Computed values

compound	case	theory	remark	result
Ca3Sn2O7 in the Ruddlesden-Popper structure	stress-free, space group Cmc21	r2SCAN+rVV10	not checked against measurements	share of O in the valence band edge 0.93; share of O in the conduction band edge 0.48; share of Sn in the conduction band edge 0.37; share of Ca in the conduction band edge 0.15
Ruddlesden-Popper Sr3Ti2O7 in which La occupies 2 of the Sr sites and Al occupies 2 of the Ti sites in each 2-formula-unit cell	lowest arrangement found, stress-free, space group Cmcm	r2SCAN+rVV10	not checked against measurements	share of O in the valence band edge 0.96; share of Ti in the conduction band edge 0.85; share of La in the conduction band edge 0.07; share of O in the conduction band edge 0.06